When As1 Br1 Cd1 Zn1 [R3m] (in the CdZnAsI lattice) is calculated with r2SCAN0, the calculated smallest direct gap is 0.840 eV. When Ag2 Cu1 Sn1 [P3m1] (pressurized to 10 GPa) is calculated with DFT (PBE), the lattice parameter a is 2.981 angstrom, the c is 8.789 angstrom, the theoretical density is 9.772 g/cm3, the mean nearest-neighbour distance is 2.709 angstrom, the shortest Cu nearest-neighbour distance is 2.640 angstrom and the longest Cu bond length in the first coordination shell is 2.981 angstrom.